Computed values

monoclinic Y4Ni11In20 in C2/m, monoclinic | r²SCAN | n(Y 4d) per atom summed over filled states: 2.3 | normalized first moment of the occupied Y 4d projected density of states about EF: -2.36 eV | n(Ni 3d) per atom summed over filled states: 8.9 | normalized first moment of the occupied Ni 3d projected density of states about EF: -1.65 eV | n(In 5s) per atom summed over filled states: 1.1 | normalized first moment of the occupied In 5s projected density of states about EF: -5.94 eV
orthorhombic Ca2Au3As in Fmmm, orthorhombic | r²SCAN | n(Au 5d) per atom summed over filled states: 9.8 | normalized first moment of the occupied Au 5d projected density of states about EF: -4.73 eV | n(As 4s) per atom summed over filled states: 1.8 | normalized first moment of the occupied As 4s projected density of states about EF: -11.11 eV | n(As 4p) per atom summed over filled states: 4.4 | normalized first moment of the occupied As 4p projected density of states about EF: -3.14 eV
PrTe2Se in Cmcm | r²SCAN+rVV10 | n(Pr 5d) per atom summed over filled states: 1.9 | n(Te 5s) per atom summed over filled states: 1.9 | normalized first moment of the occupied Te 5s projected density of states about EF: -11.44 eV | n(Te 5p) per atom summed over filled states: 4.1 | normalized first moment of the occupied Te 5p projected density of states about EF: -3.16 eV | n(Se 4p) per atom summed over filled states: 4.7
monoclinic Hf3Pd4Sb4 in Pm, monoclinic | r²SCAN | n(Sb 5p) per atom summed over filled states: 3.6 | normalized first moment of the occupied Sb 5p projected density of states about EF: -3.83 eV
triclinic C12H8CdN2O5 in P-1, triclinic | r²SCAN+rVV10 | n(C 2p) per atom summed over filled states: 2.6 | occupied C 2p band centre relative to the VBM: -5.04 eV | n(O 2p) per atom summed over filled states: 4.8 | occupied O 2p band centre relative to the VBM: -2.91 eV
PbThI6 in P-31c | r²SCAN+rVV10 | n(I 5p) per atom summed over filled states: 5.2 | occupied I 5p band centre relative to the VBM: -1.42 eV
orthorhombic YPd4P2 in Cmmm, orthorhombic | r²SCAN | n(Y 4d) per atom summed over filled states: 2.0 | normalized first moment of the occupied Y 4d projected density of states about EF: -3.45 eV | n(Pd 4d) per atom summed over filled states: 9.3 | normalized first moment of the occupied Pd 4d projected density of states about EF: -3.40 eV | n(P 3p) per atom summed over filled states: 3.6 | normalized first moment of the occupied P 3p projected density of states about EF: -5.21 eV
orthorhombic Sr6PdAu5 in Cmmm, orthorhombic | r²SCAN | n(Pd 4d) per atom summed over filled states: 9.7 | normalized first moment of the occupied Pd 4d projected density of states about EF: -2.52 eV | n(Au 5d) per atom summed over filled states: 9.9 | normalized first moment of the occupied Au 5d projected density of states about EF: -4.67 eV
triclinic C4H5N3I2 in P-1, triclinic | r²SCAN+rVV10 | n(C 2p) per atom summed over filled states: 2.8 | occupied C 2p band centre relative to the VBM: -4.90 eV | n(H 1s) per atom summed over filled states: 0.7 | occupied H 1s band centre relative to the VBM: -5.23 eV | n(N 2p) per atom summed over filled states: 3.1 | occupied N 2p band centre relative to the VBM: -4.65 eV
tetragonal Pd2CuAgAu4 in P4/mmm, tetragonal | r²SCAN | n(Pd 4d) per atom summed over filled states: 9.5 | normalized first moment of the occupied Pd 4d projected density of states about EF: -2.22 eV | n(Cu 3d) per atom summed over filled states: 9.8 | normalized first moment of the occupied Cu 3d projected density of states about EF: -2.20 eV | n(Ag 4d) per atom summed over filled states: 9.8 | normalized first moment of the occupied Ag 4d projected density of states about EF: -4.45 eV
orthorhombic Nb4Rh5Ga in Pmmm, orthorhombic | r²SCAN | n(Ga 4p) per atom summed over filled states: 2.2 | normalized first moment of the occupied Ga 4p projected density of states about EF: -3.89 eV
NbRuGa in P-62m | r²SCAN | n(Ga 4p) per atom summed over filled states: 2.2 | normalized first moment of the occupied Ga 4p projected density of states about EF: -3.24 eV